rev-vdW-DF2 gives the CH3NCH2 adsorbate on the Si termination of HfSi(210) (axis convention b < c < a) a closest C(ads)–Hf(surf) contact of 2.41 Å, a closest H(ads)–Hf(surf) contact of 2.30 Å, a closest N(ads)–Si(surf) contact of 1.88 Å, a closest N(ads)–Hf(surf) contact of 2.23 Å, a longest C-H bond length in the adsorbate of 1.13 Å and a longest C-N bond length in the adsorbate of 1.47 Å. r²SCAN+rVV10 gives AlEt3 adsorbed on bare monoclinic HfO2(-111) (undissociated, 0.76 molecules/nm²) a shortest bond length between an C atom of the adsorbate and an Hf atom of the surface of 2.63 Å, a shortest bond length between an Al atom of the adsorbate and an O atom of the surface of 1.78 Å, a largest-magnitude change in Al-C bond length on adsorption (signed) of 0.144 Å and a largest-magnitude change in C-H bond length on adsorption (signed) of 0.010 Å. rev-vdW-DF2 predicts that CHCN adsorbed on the Hf/N-terminated HfN(100) surface (remark: the program warned about an electronic state) has a closest C(ads)–Hf(surf) contact of 2.24 Å, a closest N(ads)–Hf(surf) contact of 2.12 Å, a C–H bond length in the adsorbate of 1.09 Å, a length of the C–C bond in the adsorbed state of 1.33 Å and a C–N bond length in the adsorbate of 1.22 Å.